Relaxed structures from a DFT study of Sn on Zn's site in ZnTe (F-43m)

They can include metastable forms and reference structures, such as a clean host or a free molecule. Learned potentials proposed many of the starting structures, and made any amorphous part.

A periodic cell (SnTe108Zn107, charge +1, net moment 1 μB), relaxed in HSE06:
216
Lattice="0 0 18.3418 0 18.3418 0 -18.3418 0 0" pbc="T T T"
Zn -12.232 -0.001 0.001
Zn -6.108 -0.001 0.001
Zn 0.001 -0.001 0.001
Zn -15.288 3.06 0.001
Zn -9.17 3.061 0.001
Zn -3.052 3.06 0.002
Zn -12.232 6.117 0.001
Zn -6.108 6.117 0.001
Zn 0.001 6.115 0.001
Zn -15.286 9.17 0.001
Zn -9.17 9.17 0.001
Zn -3.054 9.17 0.001
Zn -12.232 12.223 0.001
Zn -6.108 12.223 0.001
Zn 0.001 12.224 0.001
Zn -15.288 15.279 0.001
Zn -9.17 15.278 0.001
Zn -3.052 15.279 0.001
Te -16.819 1.532 1.523
Te -10.7 1.529 1.525
Te -4.58 1.528 1.526
Te -13.759 4.588 1.527
Te -7.64 4.588 1.526
Te -1.527 4.587 1.529
Te -16.813 7.642 1.529
Te -10.703 7.648 1.523
Te -4.582 7.642 1.529
Te -13.758 10.697 1.529
Te -7.637 10.691 1.523
Te -1.526 10.697 1.529
Te -16.813 13.752 1.529
Te -10.699 13.751 1.526
Te -4.58 13.751 1.527
Te -13.759 16.811 1.526
Te -7.64 16.81 1.525
Te -1.521 16.807 1.523
Zn -9.17 -0.001 3.038
Zn -3.036 0.004 3.038
Zn -12.23 3.059 3.044
Zn -6.102 3.067 3.044
Zn -9.165 6.132 3.038
Zn -9.175 12.207 3.038
Zn -12.238 15.273 3.044
Zn -6.109 15.28 3.044
Zn -15.304 18.335 3.038
Zn 0.001 3.061 3.054
Zn -15.287 6.116 3.055
Zn -3.052 6.117 3.054
Zn -12.232 9.17 3.054
Zn -6.108 9.17 3.054
Zn 0.001 9.17 3.055
Zn -15.288 12.223 3.054
Zn -3.053 12.224 3.055
Zn 0.001 15.279 3.054
Te -13.782 1.537 4.56
Te -7.639 1.529 4.571
Te -1.524 1.528 4.583
Te -16.815 4.588 4.583
Te -10.708 4.611 4.56
Te -4.582 4.586 4.584
Te -13.759 7.644 4.583
Te -7.64 7.645 4.583
Te -1.527 7.642 4.584
Te -16.813 10.697 4.584
Te -10.699 10.694 4.583
Te -4.58 10.695 4.583
Te -7.631 13.727 4.559
Te -13.757 13.753 4.584
Te -1.524 13.751 4.583
Te -16.816 16.811 4.583
Te -10.7 16.81 4.571
Te -4.557 16.802 4.559
Zn -6.044 0.039 6.046
Zn -9.129 3.124 6.047
Zn -9.21 15.214 6.046
Zn -12.295 18.3 6.047
Zn 0.001 -0.001 6.11
Zn -15.298 3.059 6.111
Zn -3.042 3.067 6.104
Zn -12.231 6.127 6.111
Zn -6.102 6.127 6.104
Zn 0.001 6.117 6.11
Zn -15.288 9.17 6.11
Zn -9.17 9.17 6.11
Zn -3.052 9.169 6.11
Zn -12.238 12.213 6.104
Zn -6.109 12.213 6.112
Zn 0.001 12.223 6.11
Zn -15.298 15.273 6.104
Zn -3.042 15.28 6.112
Te -10.837 1.666 7.505
Te -7.5 16.671 7.5
Te -16.817 1.529 7.642
Te -4.569 1.529 7.642
Te -13.782 4.611 7.634
Te -7.639 4.6 7.642
Te -1.524 4.588 7.642
Te -16.819 7.648 7.639
Te -10.7 7.645 7.642
Te -4.58 7.645 7.643
Te -13.759 10.694 7.642
Te -7.64 10.694 7.642
Te -1.52 10.691 7.639
Te -10.7 13.74 7.641
Te -4.557 13.728 7.635
Te -16.816 13.751 7.643
Te -13.771 16.81 7.642
Te -1.523 16.81 7.642
Zn -6.044 3.125 9.132
Zn -12.296 15.215 9.132
Zn -15.304 -0.001 9.172
Zn -3.036 -0.001 9.172
Zn -12.295 3.124 9.213
Zn 0.001 3.061 9.172
Zn -15.304 6.132 9.177
Zn -9.17 6.133 9.172
Zn -3.036 6.133 9.167
Zn -12.232 9.17 9.172
Zn -6.108 9.17 9.172
Zn 0.001 9.17 9.172
Zn -15.304 12.207 9.167
Zn -9.17 12.207 9.172
Zn -3.036 12.207 9.178
Zn -6.046 15.217 9.211
Zn 0.001 15.278 9.172
Sn -9.168 18.339 9.174
Te -13.771 1.529 10.703
Te -1.523 1.529 10.702
Te -16.816 4.588 10.702
Te -10.7 4.6 10.703
Te -4.557 4.612 10.711
Te -13.759 7.645 10.702
Te -7.64 7.645 10.702
Te -1.521 7.648 10.705
Te -16.819 10.691 10.705
Te -10.7 10.694 10.702
Te -4.581 10.694 10.702
Te -13.783 13.727 10.711
Te -7.639 13.74 10.703
Te -1.524 13.751 10.702
Te -16.817 16.81 10.702
Te -4.569 16.81 10.703
Te -7.5 1.671 10.842
Te -10.842 16.671 10.842
Zn 0.001 -0.001 12.234
Zn -15.298 3.067 12.24
Zn -3.042 3.059 12.233
Zn -12.238 6.127 12.24
Zn -6.109 6.127 12.233
Zn 0.001 6.117 12.234
Zn -15.288 9.17 12.234
Zn -9.17 9.17 12.234
Zn -3.052 9.17 12.234
Zn -12.23 12.213 12.233
Zn -6.102 12.213 12.24
Zn 0 12.223 12.234
Zn -15.298 15.28 12.233
Zn -3.043 15.273 12.24
Zn -12.296 0.039 12.298
Zn -9.21 3.125 12.298
Zn -9.131 15.217 12.296
Zn -6.046 18.302 12.296
Te -16.816 1.528 13.761
Te -10.7 1.529 13.773
Te -4.557 1.536 13.785
Te -13.757 4.586 13.76
Te -7.631 4.612 13.785
Te -1.524 4.588 13.762
Te -16.813 7.642 13.76
Te -10.699 7.645 13.761
Te -4.58 7.644 13.762
Te -13.759 10.695 13.762
Te -7.64 10.694 13.761
Te -1.527 10.698 13.76
Te -10.707 13.728 13.785
Te -16.815 13.751 13.762
Te -4.582 13.753 13.76
Te -13.783 16.802 13.785
Te -7.639 16.81 13.773
Te -1.524 16.811 13.761
Zn -15.304 0.004 15.306
Zn -9.17 -0.001 15.305
Zn -12.238 3.067 15.3
Zn -6.109 3.059 15.3
Zn 0.001 3.06 15.29
Zn -15.288 6.117 15.29
Zn -9.175 6.133 15.306
Zn -3.053 6.116 15.289
Zn -12.232 9.169 15.29
Zn -6.108 9.17 15.29
Zn 0.001 9.17 15.288
Zn -15.287 12.224 15.289
Zn -9.164 12.207 15.306
Zn -3.052 12.223 15.29
Zn -12.23 15.28 15.3
Zn -6.102 15.273 15.299
Zn 0 15.279 15.29
Zn -3.036 18.335 15.306
Te -13.759 1.528 16.818
Te -7.64 1.529 16.819
Te -1.52 1.532 16.822
Te -16.813 4.587 16.815
Te -10.699 4.588 16.818
Te -4.58 4.588 16.818
Te -13.758 7.642 16.815
Te -7.637 7.648 16.821
Te -1.526 7.642 16.816
Te -16.813 10.697 16.816
Te -10.703 10.691 16.822
Te -4.582 10.698 16.815
Te -13.759 13.751 16.818
Te -7.64 13.751 16.818
Te -1.527 13.752 16.815
Te -16.819 16.807 16.821
Te -10.7 16.81 16.819
Te -4.581 16.811 16.818
